With PBEsol, we obtain for Al0.75Sc0.25N (wurtzite), Ga content 16.7% of cation sites ((0001) film, +2% biaxial strain, Al28Sc12Ga8N48 SQS cell, homogeneous polarization switching via the h-BN-like structure) (remark: not checked against measurements) a switching barrier of 172.3 meV per formula unit and an energy of the reversed state relative to the start, with the dopants left in place of 3.9 meV per formula unit.